Computed values

Calculations on a neutral Na vacancy in Na2Ti2Sb2O (space group I4/mmm) (35-atom cell) with GGA-PBEsol yield an avg. 1NN radial relaxation around the defect (+ outward, − inward) of -0.032 angstrom and a largest displacement of a host atom of 0.114 angstrom. With GGA-PBE, we obtain for neutral Bi_Ga in zinc-blende gallium bismide (32-atom host supercell) an avg. 1NN radial relaxation around the defect (+ outward, − inward) of 0.277 angstrom and a largest displacement of a host atom of 0.277 angstrom. With GGA-PBEsol, we obtain for neutral Zn_Si in chalcopyrite zinc silicon diarsenide (space group I-42d) (biaxial ε∥ = -1%, (001) plane in the ordered lattice's basis, cell size 32 atoms) an avg. 1NN radial relaxation around the defect (+ outward, − inward) of 0.048 angstrom and a largest displacement of a host atom of 0.103 angstrom. With GGA-PBEsol, we obtain for a neutral Ga-on-N antisite in GaAlNAs (space group P3m1) (36-atom cell) an avg. 1NN radial relaxation around the defect (+ outward, − inward) of 0.297 angstrom and a largest displacement of a host atom of 0.370 angstrom. Calculations on neutral Va_B (site 1 of 2) in B4ReV (space group P-6m2) (24-atom host supercell) with GGA-PBEsol yield an avg. 1NN radial relaxation around the defect (+ outward, − inward) of 0.253 angstrom and a largest displacement of a host atom of 0.265 angstrom. With GGA-PBE, we obtain for neutral Al_Ga in AlGaIn2O6 (space group R3) (40-atom host supercell) an avg. 1NN radial relaxation around the defect (+ outward, − inward) of -0.060 angstrom and a largest displacement of a host atom of 0.074 angstrom. With r²SCAN, we obtain for neutral Ti_Pt (site 3 of 7) in Pt7Si8Ti (space group Pm) (32-atom host supercell) an avg. 1NN radial relaxation around the defect (+ outward, − inward) of 0.002 angstrom and a largest displacement of a host atom of 0.127 angstrom. Calculations on neutral Va_In (site 2 of 2) in As3Ga2In2Sb (space group R3m) (32-atom host supercell) with GGA-PBE yield an avg. 1NN radial relaxation around the defect (+ outward, − inward) of -0.277 angstrom and a largest displacement of a host atom of 0.310 angstrom. With r²SCAN, we obtain for a neutral Ti vacancy (site 2 of 2) in Ba2SrTi3O9 (space group Pm) (30-atom cell) an avg. 1NN radial relaxation around the defect (+ outward, − inward) of 0.167 angstrom and a largest displacement of a host atom of 0.317 angstrom. Calculations on neutral Va_La in LaNi2Si (space group R-3m) (32-atom host supercell) with r²SCAN yield an avg. 1NN radial relaxation around the defect (+ outward, − inward) of -0.007 angstrom and a largest displacement of a host atom of 0.217 angstrom. With GGA-PBEsol, we obtain for a neutral Se-on-Te antisite in Ge3SSeTe (space group Cm) (24-atom cell) an avg. 1NN radial relaxation around the defect (+ outward, − inward) of -0.074 angstrom and a largest displacement of a host atom of 0.146 angstrom. With GGA-PBE, we obtain for neutral Va_F (next to 3 Ba and 1 Sr) in BaF4Sr (space group Pmn21) (24-atom host supercell) an avg. 1NN radial relaxation around the defect (+ outward, − inward) of -0.002 angstrom and a largest displacement of a host atom of 0.077 angstrom. With PBE+D3(BJ), we obtain for neutral Se_Bi (site 2 of 3) in BiSbSe2 (space group P3m1) (36-atom host supercell) an avg. 1NN radial relaxation around the defect (+ outward, − inward) of -0.072 angstrom and a largest displacement of a host atom of 0.259 angstrom. Calculations on neutral Va_Ge (site 6 of 8) in Ge4Si3Sn (space group Cm) (48-atom host supercell) with GGA-PBE yield an avg. 1NN radial relaxation around the defect (+ outward, − inward) of -0.630 angstrom and a largest displacement of a host atom of 2.178 angstrom. With r²SCAN, we obtain for neutral Va_Te (site 2 of 2) in Ge7SeTe6 (space group R3) (28-atom host supercell) (remark: doubtful: a label or description may not fit the structure that was computed) an avg. 1NN radial relaxation around the defect (+ outward, − inward) of -0.721 angstrom and a largest displacement of a host atom of 3.404 angstrom. Calculations on neutral Va_Si in Ge3N8Si3 (space group R3) (28-atom host supercell) with GGA-PBE yield an avg. 1NN radial relaxation around the defect (+ outward, − inward) of 0.171 angstrom and a largest displacement of a host atom of 0.302 angstrom. Calculations on neutral Va_Mg (next to 4 Ga, 4 K and 6 Mg) in Ga3K2Mg3 (space group R3m) (32-atom host supercell) with GGA-PBEsol yield an avg. 1NN radial relaxation around the defect (+ outward, − inward) of 0.013 angstrom and a largest displacement of a host atom of 0.508 angstrom. With PBE+D3(BJ), we obtain for neutral In_Ga in GaInS2 (space group P-6m2) (32-atom host supercell) an avg. 1NN radial relaxation around the defect (+ outward, − inward) of 0.136 angstrom and a largest displacement of a host atom of 0.160 angstrom. With r²SCAN, we obtain for neutral Va_C (site 2 of 4) in C4NbSi3 (space group P3m1) (32-atom host supercell) an avg. 1NN radial relaxation around the defect (+ outward, − inward) of 0.197 angstrom and a largest displacement of a host atom of 0.604 angstrom. With PBE+D3(BJ), we obtain for neutral Va_Ga (next to 1 Ga and 3 Te) in Ga2SeTe (space group P-6m2) (32-atom host supercell) an avg. 1NN radial relaxation around the defect (+ outward, − inward) of -0.502 angstrom and a largest displacement of a host atom of 0.859 angstrom. With PBE+D3(BJ), we obtain for neutral Se_S (next to 3 Ti) in MoS2Se2Ti (space group P3m1) (24-atom host supercell) an avg. 1NN radial relaxation around the defect (+ outward, − inward) of 0.042 angstrom and a largest displacement of a host atom of 0.049 angstrom. Calculations on a neutral Pb vacancy in PbTe (space group I4/mmm) (under +1% of biaxial strain in the (001) plane, 32-atom cell) with GGA-PBEsol yield an avg. 1NN radial relaxation around the defect (+ outward, − inward) of 0.029 angstrom and a largest displacement of a host atom of 0.047 angstrom. Calculations on a neutral K vacancy in KNi2Se2 (space group I4/mmm) (25-atom cell) with r²SCAN yield an avg. 1NN radial relaxation around the defect (+ outward, − inward) of -0.018 angstrom and a largest displacement of a host atom of 0.128 angstrom. With r²SCAN, we obtain for neutral Va_Cl in β-thorium chloride (30-atom host supercell) an avg. 1NN radial relaxation around the defect (+ outward, − inward) of -0.291 angstrom and a largest displacement of a host atom of 1.554 angstrom. Calculations on neutral Va_Se (2-fold site) in CsFeSe2 (space group Immm) (32-atom host supercell) with GGA-PBE yield an avg. 1NN radial relaxation around the defect (+ outward, − inward) of 0.335 angstrom and a largest displacement of a host atom of 0.453 angstrom. Calculations on a neutral S vacancy in spinel CdAl2S4 (space group Fd-3m) (28-atom cell) with LDA yield an avg. 1NN radial relaxation around the defect (+ outward, − inward) of -0.216 angstrom and a largest displacement of a host atom of 1.150 angstrom. With GGA-PBEsol, we obtain for neutral Va_Al (next to 8 Al, 3 Nb and 1 Ta) in Al6NbTa (space group C2/m) (24-atom host supercell) an avg. 1NN radial relaxation around the defect (+ outward, − inward) of -0.054 angstrom and a largest displacement of a host atom of 0.139 angstrom. Calculations on neutral Zn_Cd in Be2CdO4Zn (space group Pm) (32-atom host supercell) with GGA-PBEsol yield an avg. 1NN radial relaxation around the defect (+ outward, − inward) of -0.161 angstrom and a largest displacement of a host atom of 0.204 angstrom. With r²SCAN, we obtain for neutral Va_Ti in B4ThTi (space group Cmmm) (24-atom host supercell) an avg. 1NN radial relaxation around the defect (+ outward, − inward) of 0.037 angstrom and a largest displacement of a host atom of 0.149 angstrom. With GGA-PBEsol, we obtain for neutral Va_Li (site 1 of 2) in Li3PS2Se2 (space group C2) (32-atom host supercell) an avg. 1NN radial relaxation around the defect (+ outward, − inward) of -0.023 angstrom and a largest displacement of a host atom of 0.632 angstrom. Calculations on a neutral C vacancy (site 8 of 8) in TiSiC2 (space group P3m1) (48-atom cell) with GGA-PBE yield an avg. 1NN radial relaxation around the defect (+ outward, − inward) of -0.030 angstrom and a largest displacement of a host atom of 0.103 angstrom. Calculations on neutral Y_Ta (site 2 of 2) in LaO8Ta2Y (space group P2) (24-atom host supercell) with GGA-PBEsol yield an avg. 1NN radial relaxation around the defect (+ outward, − inward) of 0.196 angstrom and a largest displacement of a host atom of 0.315 angstrom.